Computed values

## titanium vanadium aluminum carbide Ti₅VAlC₃ (No. 160), ε_[0001] = +1%, uniaxial
BEEF-vdW results
total magnetic moment per atom: 0.04 Bohr magnetons per atom

## NaMnPO₅ (No. 2)
TASK results
total magnetic moment per atom: 0.00 Bohr magnetons per atom

## Mn6ZnSnN2 (P4/mmm)
mTASK results
total magnetic moment per atom: 2.44 Bohr magnetons per atom

## cobalt gallium sulfide CoGa₂S₄ (No. 82), magnetic ordering: UUD
PBEsol+SOC results
total magnetic moment per atom: 0.14 Bohr magnetons per atom

## silver manganese titanium sulfide AgMnTiS₄ (No. 74), +3% biaxial strain parallel to (001)
r2SCAN+rVV10 results
total magnetic moment per atom: 0.00 Bohr magnetons per atom

## nickel beryllium zinc sulfide NiBeZn₂S₄ (No. 121)
HSE06 hybrid DFT results
total magnetic moment per atom: 0.25 Bohr magnetons per atom

## rubidium chromium tin selenide RbCrSnSe₄ (No. 1)
HSE06 hybrid DFT results
total magnetic moment per atom: 0.43 Bohr magnetons per atom

## Gd2S2Te (P-3m1), on the lattice of Ac2S2Te
CAM-B3LYP results
total magnetic moment per atom: 2.80 Bohr magnetons per atom